Computed values

MgGe2I6 (space group C2/m); rVV10; K_0 19 GPa
Cu3Zn (space group P6_3/mmc), Au-for-Zn substitution, 1 out of 6; GGA-PBEsol; substitution energy 0.21 eV
Ba2Sr3SnS6 (space group C2); r²SCAN; cell volume per atom 29.2 A^3/atom
AuAgGe4P4 (space group P2/c); GGA-PBEsol; formation energy per atom 0.12 eV/atom